Calculated properties

Al3SbI6 [Cm] | r2SCAN+rVV10 | density 4.21 g/cm³ | energy above competing phases 38 meV/atom | cohesive energy 2.87 eV/atom
NiAs-type nickel monotelluride | r2SCAN | density 8.36 g/cm³ | energy above competing phases 46 meV/atom | cohesive energy 3.61 eV/atom | states at Fermi level 0.62 per eV per atom [experimental value: density = 8.08 g/cm³ (NiAs type, powder, pycnometry), cohesive energy = 660 kJ/mol (heats of formation)]
SnNi4Sc [F-43m] | PBEsol | density 8.39 g/cm³ | states at Fermi level 0.79 per eV per atom
dicobalt trioxide (Co2O3) [I-4m2] | r2SCAN+U+rVV10 | density 4.78 g/cm³ | energy above competing phases 318 meV/atom [experimental value: Co2O3 (phase not stated): density = 5.18 g/cm³ (given as specific gravity)]
AlBeHgCuTe4 [I-4] | r2SCAN+rVV10 | density 6.15 g/cm³ | energy above competing phases 6 meV/atom | cohesive energy 3.16 eV/atom
Ir5Cs2O10 [Amm2] | r2SCAN | density 7.79 g/cm³ | energy above competing phases 99 meV/atom | cohesive energy 4.79 eV/atom | states at Fermi level 0.43 per eV per atom
La4IrO7 [C2/m] | r2SCAN | density 7.66 g/cm³ | energy above competing phases 60 meV/atom | cohesive energy 6.71 eV/atom | states at Fermi level 0.17 per eV per atom
Y3SrSi4 [P21/m] | r2SCAN | density 4.21 g/cm³ | energy above competing phases 33 meV/atom | cohesive energy 4.88 eV/atom | states at Fermi level 0.49 per eV per atom
Ru2Mo [P63/mmc] | r2SCAN | density 11.63 g/cm³ | energy above competing phases 108 meV/atom | cohesive energy 6.01 eV/atom | states at Fermi level 0.88 per eV per atom
diyttrium triselenide (Y2Se3) [Immm] | r2SCAN | density 4.69 g/cm³ | energy above competing phases 12 meV/atom | cohesive energy 5.36 eV/atom [experimental value: Y2Se3 (Fddd): density = 5.13 g/cm³]
Y5Ni2 [C2/c] | r2SCAN | density 5.20 g/cm³ | energy above competing phases 6 meV/atom | cohesive energy 4.50 eV/atom | states at Fermi level 1.12 per eV per atom
gallium orthovanadate (GaVO4) [Cmcm] | r2SCAN | density 4.46 g/cm³ | energy above competing phases -15 meV/atom | cohesive energy 5.48 eV/atom
Ti6NiPd [Pm-3] | PBEsol | density 6.25 g/cm³ | energy above competing phases 14 meV/atom | states at Fermi level 1.18 per eV per atom
NH4AgAl2(NH3)F8 [P1] | r2SCAN | density 3.00 g/cm³ | energy above competing phases 65 meV/atom | cohesive energy 4.19 eV/atom
W11HfLu7SbO48 [P1] | r2SCAN | density 5.29 g/cm³ | energy above competing phases 28 meV/atom | cohesive energy 6.64 eV/atom
AlAuMg [F-43m] | r2SCAN | density 6.95 g/cm³ | cohesive energy 3.36 eV/atom | states at Fermi level 0.384 per eV per atom
ordered Hf0.25Ti0.75C [Pm-3m] | r2SCAN | density 7.12 g/cm³ | cohesive energy 7.31 eV/atom | states at Fermi level 0.115 per eV per atom
SnTiO4 [P2/c] | r2SCAN+rVV10 | density 5.83 g/cm³ | energy above competing phases 15 meV/atom | cohesive energy 5.95 eV/atom
LuCsO2 [I-42d] | r2SCAN | density 6.24 g/cm³ | energy above competing phases 19 meV/atom | cohesive energy 5.52 eV/atom [experimental value: LuCsO2 (phase not stated): density = 7.8 g/cm³]
PtPd2NaSi2 [Imm2] | r2SCAN | density 8.25 g/cm³ | energy above competing phases -3 meV/atom | cohesive energy 4.71 eV/atom | states at Fermi level 0.23 per eV per atom
VAgCs2Se2S2 [Fdd2] | r2SCAN | density 4.08 g/cm³ | energy above competing phases 17 meV/atom | cohesive energy 3.58 eV/atom
gallium sesquioxide (Ga2O3) [Ia-3] | r2SCAN | density 6.26 g/cm³ | energy above competing phases 34 meV/atom | cohesive energy 4.89 eV/atom [experimental value: Ga2O3 (α, R-3c): density = 6.46 g/cm³; Ga2O3 (β, monoclinic, C2/m): cohesive energy = 4.9031 eV per atom (0 K)]
PdMgSe [F-43m] | r2SCAN | density 6.09 g/cm³ | energy above competing phases 269 meV/atom | cohesive energy 3.50 eV/atom | states at Fermi level 0.09 per eV per atom
W3Mo2O15 [P21/m] | r2SCAN+U+rVV10 | density 6.66 g/cm³ | energy above competing phases 57 meV/atom